When GaScSi2O7 [C2] is calculated with PBEsol, the calculated band gap is 3.89 eV.

When unstrained O2Zr (tetragonal, P42/nmc) is measured, the band gap is 5.8 eV. We ran PBE on tetragonal O$_{2}$Zr (+3.6% biaxial strain in the (001) plane) and found that its calculated band gap is 3.34 eV.